DFT results

ordered SnS1.5Se0.5 [P-3m1] by r2SCAN+D3(BJ) => formation energy from the elements -0.56 eV/atom
ordered GeS1.5Te0.5 [P3m1] by DFT-PBEsol (remark: doubtful: it includes the strain energy of another functional's geometry) => formation energy from the elements -0.20 eV/atom
CoNiAl2 [P4/mmm] by rSCAN (remark: doubtful: it includes the strain energy of another functional's geometry) => formation energy from the elements -0.63 eV/atom
AuNi2In [I-4m2] by DFT-r2SCAN => formation energy from the elements -0.03 eV/atom